{"compound": "TaPd6Al", "space_group": "#123", "method": "DFT (PBEsol)", "remark": "without LO-TO splitting", "maximum zone-center phonon frequency (no LO-TO splitting) [cm-1]": 239}
{"compound": "YSc2Pb4", "space_group": "Immm", "method": "DFT (PBEsol)", "remark": "without LO-TO splitting", "maximum zone-center phonon frequency (no LO-TO splitting) [cm-1]": 232}
{"compound": "In3GaN3Sb", "space_group": "#38", "method": "hybrid DFT (HSE06)", "remark": "without LO-TO splitting", "maximum zone-center phonon frequency (no LO-TO splitting) [cm-1]": 547}
{"compound": "RbCuF6", "space_group": "R-3m", "method": "optB88-vdW", "remark": "without LO-TO splitting", "maximum zone-center phonon frequency (no LO-TO splitting) [cm-1]": 590}
{"compound": "LaCoPb", "space_group": "#129", "method": "DFT (LDA)", "remark": "without LO-TO splitting", "maximum zone-center phonon frequency (no LO-TO splitting) [cm-1]": 176}
{"compound": "Cs2K3AuO2Te", "space_group": "#115", "method": "DFT (PBEsol)", "remark": "without LO-TO splitting", "maximum zone-center phonon frequency (no LO-TO splitting) [cm-1]": 579}
{"compound": "WCo4Al", "space_group": "F-43m", "method": "DFT (r2SCAN)", "remark": "doubtful; without LO-TO splitting", "maximum zone-center phonon frequency (no LO-TO splitting) [cm-1]": 406}
{"compound": "TiIrGe", "space_group": "#189", "method": "DFT (PBEsol)", "remark": "without LO-TO splitting", "maximum zone-center phonon frequency (no LO-TO splitting) [cm-1]": 300}
{"compound": "PbBi2S4", "space_group": "#63", "method": "PET-MAD-S 1.6 (machine-learned potential)", "remark": "without LO-TO splitting", "maximum zone-center phonon frequency (no LO-TO splitting) [cm-1]": 260}
{"compound": "Tl4Bi3Sb", "space_group": "#139", "method": "DFT (PBEsol)", "remark": "without LO-TO splitting", "maximum zone-center phonon frequency (no LO-TO splitting) [cm-1]": 81}
{"compound": "Hf2ZrTiN4", "space_group": "Pmmm", "method": "PET-OMat-S (machine-learned potential)", "remark": "without LO-TO splitting", "maximum zone-center phonon frequency (no LO-TO splitting) [cm-1]": 544}
{"compound": "ordered CsAl0.5Ga0.5S2", "space_group": "#5", "method": "DFT (PBEsol)", "remark": "without LO-TO splitting", "maximum zone-center phonon frequency (no LO-TO splitting) [cm-1]": 473}